Calculated properties

8-formula-unit perovskite SrTiO3 cell containing 1 In in place of Ti and 1 H on interstitial sites, lowest-energy configuration found, zero stress, space group P1, pseudocubic axes with a ≤ b ≤ c
functional: LDA
remark: the same calculation in r2SCAN+rVV10 missed its lab check; the cell is polar, so this may be a frozen ferroelectric's response; omits the quantum motion that keeps real SrTiO3 non-polar
soft-mode dielectric strength normalised to the sum over all polar phonons (E ∥ b): 0.18